Calculated properties

When Hf0.5Zr0.5O2:Ti (Pca2₁, Ti on 6.25% of cation sites) ((001)-oriented film at -3% epitaxial strain, biaxial, one Hf15Zr15Ti2O64 special quasirandom structure, uniform switching in which polar layers become spacers and vice versa) is calculated with GGA-PBEsol (remark: not checked against measurements), the polarization switching barrier is 66.7 meV per formula unit, the energy of the switched state referenced to the as-built state, dopants staying on the same sites is 0.1 meV per formula unit and the half the switched polarization along c is 65.4 μC/cm². We ran GGA-PBEsol on the polar Pca2₁ phase of ZrO2 with 6.25 cat.% Sc and compensating vacancies on 1.56% of O sites ((001) film, 0% biaxial strain, one Zr30Sc2O63 SQS, lowest-barrier unconstrained switching path found, 32 f.u.) (remark: not checked against measurements; the path passes a structure below both polar states) and found that its polarization switching barrier is 27.6 meV per formula unit. When polar orthorhombic (Pca21) Hf0.5Zr0.5O2 with Sn on 18.8% of the cation sites (stress-free, one quasi-random Hf13Zr13Sn6O64 cell, uniform polarization reversal with the polar and spacer layers swapping roles) is calculated with r2SCAN+rVV10 (remark: not checked against measurements), the polarization switching barrier is 30.0 meV per formula unit, the energy of the switched state referenced to the as-built state, dopants staying on the same sites is -3.6 meV per formula unit and the half the switched polarization along c is 44.7 μC/cm². We ran DFT-LDA on wurtzite GaN co-doped with Zn (16.7% of cation sites) and Si (16.7% of cation sites) (stress-free, one Ga32Zn8Si8N48 SQS, most favourable unconstrained ferroelectric reversal path identified in a cell of 48 f.u.) (remark: not checked against measurements) and found that its polarization switching barrier is 113.7 meV per formula unit. We ran GGA-PBEsol on wurtzite-structure GaN with 41.7% of its cation sites occupied by Sc ((0001) film, -1% biaxial strain, one Ga28Sc20N48 SQS, lowest-barrier unconstrained switching path found, 48 f.u.) (remark: not checked against measurements) and found that its polarization switching barrier is 74.0 meV per formula unit. When Pca2_1 HfO2:(Y,Ce) with 6.25% Y and 3.12% Ce on the cation sublattice and 1.56% charge-compensating V_O on the O sublattice (unstressed, one Hf29Y2CeO63 SQS, uniform polarization inversion, polar → tetragonal → reversed polar) is calculated with DFT-LDA (remark: not checked against measurements), the polarization switching barrier is 57.1 meV per formula unit, the energy of the switched state referenced to the as-built state, dopants staying on the same sites is 27.1 meV per formula unit and the half the switched polarization along c is 49.7 μC/cm². We ran DFT-LDA on polar orthorhombic (Pca21) Hf0.5Zr0.5O2 with Y on 12.5% of the cation sites and Nb on 12.5% of the cation sites (stress-free, one quasi-random Hf12Zr12Y4Nb4O64 cell, lowest unconstrained path found for polarization reversal in 32 formula units) (remark: not checked against measurements) and found that its polarization switching barrier is 25.3 meV per formula unit. We ran r2SCAN meta-GGA on wurtzite-structure GaN with 16.7% of its cation sites occupied by B ((0001) epitaxial film, biaxial strain of -2%, alloy modelled by one Ga40B8N48 SQS, spatially uniform P reversal passing through hexagonal BN-like layers) (remark: not checked against measurements) and found that its polarization switching barrier is 426.4 meV per formula unit and its energy of the switched state referenced to the as-built state, dopants staying on the same sites is 5.3 meV per formula unit. We ran GGA-PBEsol on wurtzite GaN with B on 4.17% of the cation sites ((0001) film at -3% biaxial strain, one quasi-random Ga46B2N48 cell, lowest unconstrained path found for polarization reversal in 48 formula units) (remark: not checked against measurements) and found that its polarization switching barrier is 122.2 meV per formula unit. We ran r2SCAN meta-GGA on wurtzite-structure Al0.67Sc0.33N with 8.33% of its cation sites occupied by La ((0001) epitaxial film, biaxial strain of +1%, alloy modelled by one Al28Sc16La4N48 SQS, spatially uniform P reversal passing through hexagonal BN-like layers) (remark: not checked against measurements) and found that its polarization switching barrier is 253.5 meV per formula unit, its energy of the switched state referenced to the as-built state, dopants staying on the same sites is 10.3 meV per formula unit and its half the switched polarization along c is 98.8 μC/cm². We ran r2SCAN meta-GGA on Pca2_1 ZrO2:La with 6.25% La on the cation sublattice and 1.56% compensating plus 1.56% uncompensated V_O on the O sublattice (zero stress, single Zr30La2O62 SQS, homogeneous polarization switching via Pbcm, O ions crossing the cation planes) (remark: not checked against measurements; an electronic state is unsure; a structure wasn't relaxed in its final electronic state; sensitive to the k-mesh or electronic state) and found that its polarization switching barrier is 116.5 meV per formula unit and its energy of the switched state referenced to the as-built state, dopants staying on the same sites is -0.1 meV per formula unit. When ZrO2:Ce (Pca2₁, Ce on 6.25% of cation sites) (Zr30Ce2O64 SQS (one configuration), (001) film strained biaxially by -1%, collective polarization reversal, anions crossing the cation planes, Pbcm-mediated) is calculated with GGA-PBEsol (remark: not checked against measurements), the polarization switching barrier is 131.3 meV per formula unit, the energy of the switched state referenced to the as-built state, dopants staying on the same sites is -0.2 meV per formula unit and the half the switched polarization along c is 67.8 μC/cm². When wurtzite-structure GaN with 16.7% of its cation sites occupied by La ((0001) epitaxial film, biaxial strain of +3%, alloy modelled by one Ga40La8N48 SQS, spatially uniform P reversal passing through hexagonal BN-like layers) is calculated with r2SCAN+rVV10 (remark: not checked against measurements), the polarization switching barrier is 361.6 meV per formula unit, the energy of the switched state referenced to the as-built state, dopants staying on the same sites is 5.6 meV per formula unit and the half the switched polarization along c is 108.8 μC/cm². When the polar Pca2₁ phase of HfO2 with 3.12 cat.% Mg and compensating vacancies on 1.56% of O sites ((111) film, -3% biaxial strain, one Hf31MgO63 SQS, lowest-barrier unconstrained switching path found, 32 f.u.) is calculated with GGA-PBEsol (remark: not checked against measurements; the path passes a structure below both polar states), the polarization switching barrier is 23.2 meV per formula unit. When wurtzite-structure ZnO with 50% of its cation sites occupied by Ca (stress-free, one Zn24Ca24O48 SQS, most favourable unconstrained ferroelectric reversal path identified in a cell of 48 f.u.) is calculated with GGA-PBEsol (remark: not checked against measurements), the polarization switching barrier is 12.9 meV per formula unit. We ran HSE06 on r2SCAN+rVV10 geometries on the polar Pca2₁ phase of ZrO2 with 3.12 cat.% Sr and compensating vacancies on 1.56% of O sites (stress-free, one Zr31SrO63 SQS, most favourable unconstrained ferroelectric reversal path identified in a cell of 32 f.u.) (remark: not checked against measurements; the saddle is unconfirmed) and found that its polarization switching barrier is 26.8 meV per formula unit.